Formula & Symmetry & Case & Theory & Result \\
\hline
monoclinic Rb2CaZn2SeS3 & Cm, monoclinic & - & r²SCAN+D4 & orientationally averaged electronic relative permittivity εr,∞ 4.234; long-wavelength refractive index n∞ averaged over polarisation directions 2.058 \\
MoSi2-type Cr2Al & - & Ta substitutional on Cr, 1 out of 18 & SCAN+rVV10 & electronic DOS in a window of about ±0.4 eV centered on the Fermi energy 0.710 states/eV per atom \\